Calculated properties

| Formula | Space group | Case | Theory | Remark | Result |
|---|---|---|---|---|---|
| BOC(CH3)(CHC(CH3)(O)) on Ru(0001) | - | - | RPBE//rev-vdW-DF2 | the same calculation in rev-vdW-DF2 missed its lab check; some starts fell apart, so it may be short-lived | formation energy relative to BH3(g), H2O(g), CH4(g) and H2(g) 4.82 eV |
| H interstitial defect in a low-density amorphous InGaZnO4 network (5.24 g cm⁻³) | - | mean over sites, Fermi level at the conduction band minimum, against ½H2 | r²SCAN | a learned potential made the glass; not checked against measurements | formation energy at charge +1 -0.81 eV; defect formation energy for q = -1, with only the hydride counted at q = -1 1.01 eV |
| chain-C6 adsorbed on Si-terminated NiSi2(111) | - | chain-C6: a chain of bare carbon atoms | r2SCAN+rVV10//rev-vdW-DF2 | the same calculation in rev-vdW-DF2 missed its lab check; the surface itself rearranges | formation energy w.r.t. CH4(g) + H2(g) 13.56 eV |
| SiClI/MoSi2(110) (tetragonal phase, Mo/Si-terminated) | - | - | rev-vdW-DF2 | this method missed its lab check; some starts fell apart, so it may be short-lived | formation energy relative to HCl(g), SiH4(g), HI(g) and H2(g) -2.97 eV |
| Rh(211) with adsorbed CH3C(CH)OH | - | - | rev-vdW-DF2 | this method missed its lab check | formation energy w.r.t. CH4(g) + H2O(g) + H2(g) 2.07 eV |
| F on O's site in amorphous Ga-Zn oxide (Ga:Zn = 5:1) | - | at an O site originally bonded to Ga at 1.82 Å, Ga at 1.84 Å, Ga at 1.95 Å, Fermi level at the conduction band minimum, against ½F2 and ½O2 | HISS | a learned potential made the glass; not checked against measurements; one site in one model; may include the glass's own relaxation; the ion has left its site, so it's more like an interstitial near a neutral vacancy | formation energy at charge -1 0.04 eV |
| CH3C(O)2CC(CH2)O adsorbed on Mo(111) | - | - | rev-vdW-DF2 | this method missed its lab check | formation energy w.r.t. CH4(g) + H2O(g) + H2(g) 2.36 eV |
| peroxide O-O bond arising from self-trapping of holes (net charge +2) in amorphous In-Ga-Zn-O with [In]:[Ga]:[Zn] = 2:1:1 | - | on atoms within a few Å of an O site at the top of the valence band, originally bonded to Zn at 1.90 Å, Ga at 1.97 Å, In at 2.05 Å, Fermi level at the conduction band minimum, against the perfect film | HSE | a learned potential made the glass; not checked against measurements, and a related check on crystals missed; one site in one model | formation energy at charge +2 3.00 eV |
| TiH(NH2) adsorbed on the N/Ti-terminated TiN(100) surface | - | - | optB88-vdW//rev-vdW-DF2 | the same calculation in rev-vdW-DF2 missed its lab check | formation energy referenced to solid titanium and NH3 gas -0.89 eV |
| W(110) with adsorbed CH3C(CH3)OH | - | - | RPBE//rev-vdW-DF2 | the same calculation in rev-vdW-DF2 missed its lab check | formation energy w.r.t. CH4(g) + H2O(g) + H2(g) 3.05 eV |
| MoNCl adsorbed on Mo/N-terminated β-Mo2N(001) | - | - | optB88-vdW//rev-vdW-DF2 | the same calculation in rev-vdW-DF2 missed its lab check | ΔE_f [Mo(s), HCl(g), NH3(g), H2(g) reference] -1.43 eV |
| CH3CH2C(O)CHCHCHCH adsorbed on Ir(111) | - | - | RPBE//rev-vdW-DF2 | the same calculation in rev-vdW-DF2 missed its lab check | formation energy w.r.t. CH4(g) + H2O(g) + H2(g) 8.23 eV |
| F occupying the oxygen site in amorphous 1:3:6 In-Ga-Zn oxide | - | at an O site originally bonded to Ga at 1.82 Å, Ga at 1.90 Å, Zn at 2.02 Å, Fermi level at the conduction band minimum, against ½F2 and ½O2 | HISS | a learned potential made the glass; not checked against measurements; one site in one model | formation energy at charge +1 -0.51 eV |
| Ta(NH3)Br2* on the N-terminated ε-TaN(10-11) surface | - | - | r2SCAN+rVV10//rev-vdW-DF2 | the same calculation in rev-vdW-DF2 missed its lab check; some starts fell apart, so it may be short-lived | ΔE_f [Ta(s), HBr(g), NH3(g), H2(g) reference] -5.38 eV |
| C2H5 adsorbed on Al/Ni-terminated NiAl(110) | - | - | r2SCAN+rVV10//rev-vdW-DF2 | the same calculation in rev-vdW-DF2 missed its lab check | formation energy w.r.t. CH4(g) + H2(g) 1.67 eV |
| HfN | Fm-3m, no. 225 | neutral N vacancy defect (Vac(N)), rich limits set by the pure elements or spontaneous vacancies, ignoring other compounds | RPBE on r2SCAN geometries | not checked against measurements | energy of formation at Hf-rich chemical potentials 0.00 eV; energy of formation at N-rich chemical potentials 0.77 eV |
| N vacancy near the interface of a Si3N4 layer on the polar faces of Al0.25Ga0.75N | - | 3.4 Å into the amorphous Si3N4 from interface 1, the metal face, (0001), of Al0.25Ga0.75N against Si3N4, at a site bonded to 3 Si, Fermi level at the VBM of Al0.25Ga0.75N, against N2 molecules | HSE | one site in one model; includes a wider rearrangement of the stack; not checked against measurements | formation energy of the defect with charge q = 0 5.39 eV; formation energy of the defect with charge q = -1 8.37 eV |
| cyclo[C(CH2CH3)(SiCl)CHCHCHCH] adsorbed on Ni/Si-terminated NiSi(010) (axes b < a < c) | - | - | r2SCAN+rVV10//rev-vdW-DF2 | the same calculation in rev-vdW-DF2 missed its lab check | formation energy relative to CH4(g), SiH4(g), HCl(g) and H2(g) 4.37 eV |
| interstitial H near the a-HfO2/a-InGaZnO4 interface | - | 1.9 Å into the amorphous InGaZnO4 from interface 1, bonded to 1 O at charge +1, bonded to 1 O at charge -1, Fermi level at the VBM of amorphous InGaZnO4, against H2 molecules | HISS | one site in one model; the H stays a proton, with its electrons on the stack's own atoms; not checked against measurements | formation energy of the defect with charge q = -1 4.13 eV |